## Zr<sub>5</sub>CBi<sub>3</sub> (space group P6<sub>3</sub>/mcm, no. 193)
r2SCAN results
colour CIELAB (L*): 77
colour CIELAB (a*): 1
colour CIELAB (b*): 2
colour CIELAB (C*): 2